DFT results

crystal, space group, case, method, result, lab value
NbOCl2, P2/c, -, r²SCAN, V/N 21.4 Å3/atom, -
Fe3TiSc2Si3, #46, -, GGA-PBE, net magnetization 0.00 Bohr magnetons per atom, -
HfIBr2, Amm2, -, HSEsol, formation energy from the elements -1.33 eV/atom, -
CoF2, P42/mnm, -, r²SCAN+U, max. AM spin splitting 0.40 eV; average AM spin splitting 0.043 eV; E(lowest non-altermagnetic order) − E(lowest altermagnetic order) 2.0 meV per magnetic atom, -
Mg2Al2SbN5, Pna21, -, r²SCAN+rVV10, calculated bandgap 2.74 eV, -
SnTl4S3, #140, -, r²SCAN+rVV10, D_calc 8.31 g/cm3; E_compound − E_competing phases 89 meV atom⁻¹; cohesive energy 3.12 eV/atom; electronic DOS g(EF) 0.00 per eV per atom, "SnTl4S3 (tetragonal, P4/ncc): density 7.84 g/cm³"
TaNbAs, Pnma, -, GGA-PBE, formation energy from the elements -0.41 eV/atom, -
SnInTa6, #200, -, GGA-PBE, net magnetization 0.00 Bohr magnetons per atom, -
CaV2O6, C2/m, -, r²SCAN, formation energy from the elements -2.81 eV/atom, "formation enthalpy -2329.3 kJ/mol (single crystal, 298 K)"
VSnCsSe4, #4, -, HSE, calculated minimum direct band gap 1.92 eV, -
Mn3LiCs2Cl12, #12, -, r²SCAN+U+rVV10, V/N 27.2 Å3/atom, -
Ir3OsLi2, #194, -, r²SCAN, net magnetization 0.00 Bohr magnetons per atom, -
ThBa2P2S, #164, -, an optimally tuned hybrid with spin-orbit coupling, calculated bandgap 1.27 eV, -
scheelite-type yttrium orthotantalate, -, -, r²SCAN, D_calc 7.49 g/cm3; E_compound − E_competing phases 15 meV atom⁻¹; cohesive energy 7.45 eV/atom, YTaO4 (phase not stated): density 7.5 g/cm³ (Nb-activated phosphor)
Ni3HfH4, #26, -, r²SCAN, V/N 7.6 Å3/atom, -
rhodium orthovanadate, #4, "gap: HSE06, wavelength: 589, thickness: 500", r²SCAN, calculated Kane parameter Ep for the transition across the lowest direct bandgap 0.08 eV, -